{"compound": "ScInAl₂N₄", "space_group": "Imma", "system": "Imma order with 62% unlike pairs", "method": "rev-vdW-DF2", "remark": "doubtful: it includes the strain energy of another functional's geometry", "ΔE relative to the P2/m configuration [meV per atom]": 59.53}
{"compound": "Si₂CO₂", "space_group": "I4̄m2", "method": "PBE+D3(BJ)", "K0 [GPa]": 74}
{"compound": "Mg₂YB₆", "space_group": "Cmmm", "method": "PET-OMat-S (machine-learned potential)", "ΔHf [eV atom⁻¹]": -0.3}
{"compound": "MgGeSb₂", "space_group": "R3m", "method": "MACE-MPA-0 (machine-learned potential)", "volume per atom [Å³ per atom]": 33}